Computed values

Calculations on WSSe in P3̄m1, no. 164 (+1.5% uniaxial strain along [11-20]) with GFN1-xTB (tight binding) yield a minimum optical phonon frequency ω_min at the Γ point (imaginary modes negative) of 22.64 cm⁻¹.
Calculations on TiIr₂PtSi₄ in Pm, no. 6 (-3% uniaxial strain along [010]) with WC yield a D(E) averaged from about 0.2 eV below to about 0.2 eV above E_F of 0.477 states/eV per atom.
With PET-OMat-S (machine-learned potential), we obtain for spinel NiIn₂S₄ a modulus of rigidity (Hill average) of 18.41 GPa, an aggregate Young's modulus Y (VRH) of 50.70 GPa, an elastic stiffness coefficient c11 of 101.3 GPa, an elastic stiffness coefficient c12 of 52.45 GPa, an elastic stiffness coefficient c44 of 15.22 GPa and a Poisson's ratio (Voigt–Reuss–Hill average) of 0.377.
With PBEsol, we obtain for Ba2CoSe2O6Cl2 in Pnnm a largest on-site spin moment of 2.542 Bohr magnetons.
With LDA, we obtain for TiW₃ in P2/m, no. 10 (+0.75% uniaxial strain along [001]) a longest Ti–X distance (X = first-shell neighbor) of 2.721 Å and an average strain perpendicular to the loading direction of -0.255 %.
Calculations on Hf₂ZrNb₂N₅ in Immm, no. 71 (+0.75% biaxial strain in the (001) plane) with PBEsol yield a V/N of 11.2 Å^3/atom.
With PBEsol, we obtain for ScCu2GaO4 in P-3m1 a crystallographic density D_x of 5.383 g/cc, a mean nearest-neighbour (NN) spacing of 1.884 Å, an a of 3.092 Å, a cell parameter along the c axis of 11.39 Å and a mean bond length between the Ga site and its 6 nearest neighbours of 2.032 Å.
Calculations on Ti₃Co₃Ge₂Si in P6̄, no. 174 with PBEsol yield an a of 6.033 Å, a cell parameter along the c axis of 3.726 Å, a crystallographic density D_x of 6.982 g/cc, a mean nearest-neighbour (NN) spacing of 2.397 Å, a d_min(Co–first shell) of 2.289 Å and a longest Co–X distance (X = first-shell neighbor) of 2.677 Å.